Simulation summary

PBEsol+D3 run on orthorhombic C₃H₂₀N₄O₁₀ (Fmm2, no. 42) finished: electron band mass = 0.65 m_e